{"compound": "Li2TaNbO6", "space_group": "R-3", "system": "+2% biaxial strain parallel to (10-10), zero out-of-plane strain", "method": "PBE", "E_strain [meV atom⁻¹]": 8.862, "half-trace of the in-plane stress tensor (compression negative) [GPa]": 6.744}
{"compound": "germanium-III", "method": "PW91", "arithmetic mean of the Voigt and Reuss shear moduli [GPa]": 41.27, "E_VRH [GPa]": 97.82, "single-crystal elastic constant C11 [GPa]": 134.9, "single-crystal elastic constant C12 [GPa]": 19.74, "single-crystal elastic constant C13 [GPa]": 24.72, "experiment": "Ge (Fd-3m): shear modulus 54.5 GPa (isotropic aggregate from single-crystal data), Young's modulus 141 GPa (single crystal)"}